Simulation summary

When an O atom (bonded to 2 Ga and 1 Zn; 3.61 Å from the defect) at an O vacancy (charge 0; the missing O was bonded to 1 In and 2 Zn; nearest metals In at 1.7 Å, Zn at 1.7 Å, Zn at 2.9 Å, Ga at 3.1 Å and Ga at 3.3 Å) in low-density a-InGaZnO<sub>4</sub> (ρ = 5.24 g/cm³) is calculated with LAK on r²SCAN geometries (remark: such values missed their lab check; a learned potential made the glass), the ¹⁷O quadrupolar coupling constant C_Q is 4.99 MHz.